First-principles data

Compound	Symmetry	Case	Functional	Remark	Result
HfZrO4	Pc	F on O's site next to interstitial H, on the O site with 1 Hf + 2 Zr neighbours at a mean 2.11 Å, net spin 1 μB at charge +1 and 0 μB at charge 0, in a metastable form at charge +1	DD-r²SCAN	one charge is never the lowest (negative U)	configuration-coordinate difference ΔQ between the q = +1 and q = 0 equilibrium geometries 3.49 amu^½ Å; largest single-atom relaxation between charge states +1 and 0 0.55 Å
Rh(hfac)(CO)2 adsorbed on Rh(211) precovered with 1.1 hfac per nm²	-	1.78 nm² cell, hfac: hexafluoroacetylacetonate	rev-vdW-DF2	this method missed its lab check on clean surfaces; it binds differently on the clean surface	adsorption energy penalty vs. the clean surface (positive = weaker binding) 0.55 eV
gas-phase dissociation SbCl3(py) → SbCl2(py) + Cl	-	py: pyridine	ωB97M-V//ωB97X-D3(BJ)	not checked against measurements	bond dissociation energy at 0 K 3.45 eV
anatase titanium(IV) oxide	#141	F-Al pair (F_{O}–Al_{Ti}), charge +1, spin 1/2, about C1 symmetry, nucleus: O with 3 Ti at 1.92 to 1.99 Å, 2.73 Å from the atom with the most spin	HSE	a lower, rearranged state exists	site-projected net spin of p character (PAW sphere) 0.031 electrons
phosphorus interstitial in amorphous Ti42Si8N50	-	geometry-optimized from the largest cavities, site average	PBEsol on r²SCAN geometries	not checked against measurements; a learned potential made the glass; the glass settled further at some sites	dissolution energy relative to bulk P -0.33 eV
pristine β-Ga2O3(010)	-	etch step *OH + *OH → *O + H2O(g) (H2O forming from OH and a neighbouring OH; once the site has reacted with 2 HCl), 1.37 nm² supercell	HSE06-D3(BJ)//r²SCAN+rVV10	not checked against measurements; includes a rearrangement after desorption; the surface is metastable, as it has a lower form	desorption energy of the gas-phase product 1.38 eV
amorphous InGaZnO4 (cooled at 270 K/ps)	-	O atom (of a hydroxyl; neighbours Zn at 1.94 Å (which has 4 O), Zn at 2.03 Å (4 O), In at 2.49 Å (4 O); H at 0.979 Å; 0.98 Å from the defect) at interstitial H (charge -1; as a hydroxyl; nearest metals Zn at 2.3 Å, Zn at 2.4 Å, In at 3.0 Å, Ga at 3.0 Å and In at 3.0 Å)	LAK ΔSCF on r²SCAN geometries	a learned potential made the glass; metals trap two of the electrons, and in HSE06 such forms are almost never as stable as charge +1; without the cell's charged background, about 0.2 eV higher per unit of positive charge	O 1s binding energy relative to the average for oxygen in the defect-free film 1.64 eV
hexagonal boron nitride	-	Mg-C pair (Mg_{B}–C_{B}), at the measured lattice, charge +1, spin 1/2, about C1 symmetry, nucleus: N with 3 B at 1.45 to 1.46 Å, 2.41 Å from the atom with the most spin	DD-PBE0 on HSE06 geometries	-	¹⁴N Fermi contact hyperfine constant 7.51 MHz; dipolar hyperfine coupling T of ¹⁴N (A∥ = A_iso + 2T) 2.36 MHz; net spin within the atom's Voronoi cell 0.037 electrons
amorphous Y2O3	-	one He atom, at one cell's bottleneck, in a ring of 4 Y and 4 O atoms, centred 2.01 Å from the nearest atom of the undisturbed glass, closest contact He to O 2.20 Å	transition-state theory on r²SCAN+rVV10	not checked against measurements; a learned potential made the glass; uncertain by an order of magnitude or more; a real film may be far more permeable	common logarithm of that cell's permeation coefficient in mol/(m s Pa) for a dilute gas at 25 °C -25.0; common logarithm of that cell's permeation coefficient in mol/(m s Pa) for a dilute gas at 200 °C -20.6; common logarithm of that cell's permeation coefficient in mol/(m s Pa) for a dilute gas at 400 °C -18.4
germanium-doped P6₃mc InN with 1.39% substitution on the indium sublattice (4.5×10²⁰ dopant atoms/cm³)	-	periodically repeated neutral dopants, lattice constants fixed at the undoped r2SCAN values, no SOC	r²SCAN	the same calculation in HSE06 missed its lab check	εF − εv 1.308 eV; optical band gap widening 1.344 eV; electron conductivity effective mass 0.335 m0; unscreened plasma energy ħω_p 1.35 eV
bare Mo(110)	-	band of the in-plane vibration of H bonded to three Mo (the 2nd highest in wavenumber of 3 such; 3 modes per cell) at the reacting site after the step SiH2* → SiH* + H* (earlier: SiH4 dissociates at its bond to H, then the fragment gives H to the face), 1.1 nm² cell	r²SCAN+rVV10	not checked against measurements; the product may have lower forms	absolute IR intensity A per cell (E-field perpendicular to the surface) 0.1 km/mol
clean Pt(111)	-	Si atom (in SiH3; bonded to 3 H, and to Pt of the surface) of the adsorbed product of the step SiH4 → SiH3* + H*, adsorbed at a surface density of 0.94 × 10¹⁴ per cm²	r²SCAN ΔSCF on r²SCAN+rVV10 geometries	not checked against measurements; the program warned about the relaxation's electronic state; the product may have lower forms	XPS chemical shift of Si 2p3/2 vs. Si bonded to 4 H in SiH4(g) (adsorbate-free surface work function added) -2.32 eV; initial-state Si 2p3/2 binding energy shift (vs. Si bound to 4 H in gaseous SiH4, work function of the adsorbate-free surface added) 0.78 eV; final-state (FS) term of the Si 2p3/2 CLS (ref. Si bound to 4 H in SiH4 gas, adsorbate-free surface WF added) -3.10 eV